Simulation summary

We ran r2SCAN on K2Ca2SbAs in P4mm and found that its volume is 36.3 Å³/atom. When ordered Cd0.25Hg0.75O in Pm (ε_biax = -1% in the (010) plane) is calculated with r2SCAN+D3(BJ), the lattice constant a is 3.441 Å, the lattice constant b is 5.309 Å, the lattice constant c is 6.772 Å, the density is 10.63 g/cm³, the mean distance to the nearest neighbour is 2.045 Å and the shortest distance from O to its first shell of neighbours is 2.004 Å. We ran PBEsol on MgZn4Se5 in R-3m and found that its volume is 18.7 Å³/atom. When Sn4PbSeTe4 in Cm is calculated with r2SCAN, the hole mass (harmonic mean over directions) is 0.080 m_e, the highest zone-centre vibration of the computed cell is 133.7 cm⁻¹ and the energy of mixing from Pb5SeTe4 and Sn5SeTe4 in the C2/m structure is -3.822 meV/atom. When Al3PSb2 in I-4m2 (ε_biax = -0.5% in the (110) plane) is calculated with vdW-DF-C09, the energy relative to the unstrained cell is 0.366 meV/atom and the mean in-plane stress, positive in tension is -0.455 GPa. We ran PET-OMat-S+D3(BJ) (machine-learned potential) on Ga2Al2BP5 in R3m and found that its formation energy is -0.32 eV/atom. We ran LDA on CsRb2I3 (cesium rubidium iodide) in P-3m1 (remark: without LO-TO splitting) and found that its highest zone-center phonon is 101 cm-1. We ran r2SCAN on TiTaNb in I4mm and found that its volume is 17.7 Å³/atom.